DFT results

amorphous Si₀.₈₉Y₀.₁₁O₁.₉₄
functional: r2SCAN with HSE06's shift
remark: a learned potential made the glass
calculated Eg (Tauc): 6.632 eV
refractive index at 633 nm: 1.521